DFT results

Q: What does MVS give for beta-MoB (Cmcm) (+0.8% uniaxial strain along [010]) (remark: doubtful: the k-mesh, or the interpolation on it, may be too coarse)?
A: The DOS within ~0.2 eV of EF is 0.454 states/eV per atom and the avg. Fermi velocity vF is 5.813 10⁵ m/s.

Task: estimate the AM05 result for trigonal Mn3Fe2Pt (P3m1) (remark: not the ground state).
Answer: DOS within ~0.2 eV of EF 1.434 states/eV per atom, spin polarization near EF -20.41 % and maximum local spin moment 3.436 μB

Task: estimate the AM05 result for BaMg2Cd3 (P4/mmm) (on the lattice of BaMg2Au3).
Answer: DOS within ~0.2 eV of EF 0.415 states/eV per atom

Task: estimate the DFT-PBEsol result for trigonal CoCu3Al6 (P3m1).
Answer: DOS within ~0.2 eV of EF 0.191 states/eV per atom, Voigt–Reuss–Hill shear modulus 84.61 GPa, E_Hill 207.0 GPa, elastic constant C11 230.9 GPa, elastic constant C12 83.49 GPa and elastic constant C13 49.99 GPa

Task: estimate the r2SCAN+rVV10 result for trigonal TaMo2Se4Te2 (P3m1).
Answer: DOS within ~0.2 eV of EF 0.522 states/eV per atom

Q: What does DFT (LDA) give for Pd2Zn3 (P-3m1) (+3% biaxial strain in the (0001) plane, other dimensions held)?
A: The DOS within ~0.2 eV of EF is 0.370 states/eV per atom, the energy relative to the unstrained structure is 24.21 meV/atom and the mean in-plane stress (negative in compression) is 8.037 GPa.

Task: estimate the DFT-PBEsol result for tetragonal Y2Pt5Si2 (P4/mmm) (remark: doubtful).
Answer: DOS within ~0.2 eV of EF 0.371 states/eV per atom

Task: estimate the BEEF-vdW result for W5Cu (P4/mmm).
Answer: DOS within ~0.2 eV of EF 0.610 states/eV per atom

Task: estimate the DFT (r2SCAN) result for orthorhombic BiSbSTe2 (Imm2).
Answer: DOS within ~0.2 eV of EF 0.543 states/eV per atom

Q: What does MS-PBEl give for NaCl-type cobalt mononitride?
A: The DOS within ~0.2 eV of EF is 0.496 states/eV per atom, the avg. Fermi velocity vF is 3.116 10⁵ m/s, the maximum local spin moment is 0.000 μB and the energy difference ΔE with respect to the zincblende phase is 67.38 meV/atom.

Task: estimate the SOGGA result for orthorhombic Sc2Ni2Zn (Immm).
Answer: DOS within ~0.2 eV of EF 0.633 states/eV per atom

Task: estimate the hybrid DFT (HSE06) result for hexagonal MgZrPd (P-62m).
Answer: DOS within ~0.2 eV of EF 0.673 states/eV per atom, Voigt–Reuss–Hill shear modulus 24.23 GPa, E_Hill 67.65 GPa, elastic constant C11 136.1 GPa, elastic constant C12 92.88 GPa and elastic constant C13 99.91 GPa

Q: What does DFT-PBEsol give for cubic Nb6InGa (Pm-3) ([111] axis strained uniaxially by -1.2%) (remark: doubtful: the cells may differ in a second way, such as a distortion that only some of them made, so their differences needn't come from the stated change)?
A: The DOS within ~0.2 eV of EF is 1.391 states/eV per atom and the energy relative to the unstrained structure is 0.474 meV/atom.

Q: What does DFT-PBEsol give for orthorhombic YPdGeSi (Cmcm) (constrained to the YNiGeSi lattice)?
A: The DOS within ~0.2 eV of EF is 0.329 states/eV per atom.

Task: estimate the r2SCAN+D3(BJ) result for VSnSe3Te (Cm) (on the lattice of VPtSe3Te).
Answer: DOS within ~0.2 eV of EF 0.545 states/eV per atom, spin polarization near EF 40.06 % and maximum local spin moment 1.703 μB

Q: What does DFT-PBEsol give for cubic AlLiF6 (Fm-3m) (remark: doubtful: a missing or small moment may come from starting with too little spin, or none)?
A: The DOS within ~0.2 eV of EF is 1.319 states/eV per atom.

Q: What does revTPSS give for tetragonal RbKSc2Sb2O (I4mm)?
A: The DOS within ~0.2 eV of EF is 0.058 states/eV per atom.

Task: estimate the hybrid DFT (HSE06) result for orthorhombic IrCu2Al4 (Cmmm) (under 6 GPa).
Answer: DOS within ~0.2 eV of EF 0.190 states/eV per atom

Q: What does BEEF-vdW give for monoclinic cobalt digermanide (C2/m)?
A: The DOS within ~0.2 eV of EF is 0.494 states/eV per atom.

Task: estimate the mBEEF result for inverse Heusler Ti2FeGa.
Answer: DOS within ~0.2 eV of EF 1.655 states/eV per atom and avg. Fermi velocity vF 1.534 10⁵ m/s

Q: What does TM give for tetragonal Pt4NiCu5 (P4/mmm) (under biaxial strain of +2% in the (001) plane, other dimensions fixed) (remark: doubtful)?
A: The DOS within ~0.2 eV of EF is 1.017 states/eV per atom, the spin polarization near EF is -26.12 % and the maximum local spin moment is 0.395 μB.

Q: What does hybrid DFT (HSE06) give for rhombohedral V4TiC5 (R-3m) ((0001) biaxial strain, ε = +2%)?
A: The DOS within ~0.2 eV of EF is 0.232 states/eV per atom, the energy relative to the unstrained structure is 15.86 meV/atom and the mean in-plane stress (negative in compression) is 13.74 GPa.

Q: What does DFT-PBEsol give for Sc4Ag2HgAl (R-3m)?
A: The DOS within ~0.2 eV of EF is 0.903 states/eV per atom, the Voigt–Reuss–Hill shear modulus is 32.08 GPa, the E_Hill is 85.93 GPa, the elastic constant C11 is 151.0 GPa, the elastic constant C12 is 65.27 GPa and the elastic constant C13 is 51.08 GPa.

Q: What does DFT (LDA) give for RhPdBi (P4/nmm)?
A: The DOS within ~0.2 eV of EF is 0.529 states/eV per atom.

Task: estimate the OFR2 result for tetragonal Sr2PdLi (P4/mmm).
Answer: DOS within ~0.2 eV of EF 0.689 states/eV per atom and avg. Fermi velocity vF 4.646 10⁵ m/s

Task: estimate the r2SCAN+D3(BJ) result for monoclinic HfNbSnS6 (Cm).
Answer: DOS within ~0.2 eV of EF 0.286 states/eV per atom

Q: What does DFT-PBEsol give for tetragonal Rb2CoF4 (I4/mmm) ([110] axis strained uniaxially by +1%)?
A: The DOS within ~0.2 eV of EF is 0.769 states/eV per atom, the spin polarization near EF is -100 %, the maximum local spin moment is 2.672 μB, the energy relative to the unstrained structure is 0.243 meV/atom and the axial stress under uniaxial loading (tensile positive) is 0.629 GPa.

Task: estimate the DFT (r2SCAN) result for orthorhombic TaWCo6 (Pmm2).
Answer: DOS within ~0.2 eV of EF 0.736 states/eV per atom, spin polarization near EF -30.65 % and maximum local spin moment 1.096 μB

Task: estimate the r2SCAN+rVV10 result for trigonal MoRu6Co3 (P3m1) ((10-10) biaxial strain, ε = +3%) (remark: doubtful: the cells may differ in a second way, such as a distortion that only some of them made, so their differences needn't come from the stated change).
Answer: DOS within ~0.2 eV of EF 0.877 states/eV per atom, spin polarization near EF -20.27 % and maximum local spin moment 2.085 μB

Q: What does DFT (r2SCAN) give for orthorhombic Ni5Si (Cmmm) ((001) biaxial strain, ε = +1.6%)?
A: The DOS within ~0.2 eV of EF is 0.816 states/eV per atom, the spin polarization near EF is -51.72 % and the maximum local spin moment is 0.429 μB.

Q: What does DFT (r2SCAN) give for orthorhombic InGaAl2Sb4 (P222) (+3.38% shear deformation between [010] and [100])?
A: The DOS within ~0.2 eV of EF is 0.346 states/eV per atom, the energy relative to the unstrained structure is 2.885 meV/atom and the shear stress τ is 1.032 GPa.

Q: What does SCAN give for Hg3SnSe2Te2 (P4mm)?
A: The DOS within ~0.2 eV of EF is 0.395 states/eV per atom.